Computed values

Hf2NiAl [Pmm2]; HISS; density of states within about 0.2 eV of the Fermi level 0.527 states/eV per atom; mean Fermi velocity 3.631 10⁵ m/s
Al2BiSe [R-3m]; HSE06; calculated band gap 0.00 eV
CaO3 [Aea2], (001) plane strained biaxially by +1.5%, remaining dimensions unchanged; PBEsol; static permittivity 10.0
RhIr2Al3 [P4/mmm]; PET-OMat-S (machine-learned potential); energy of formation -1.00 eV per atom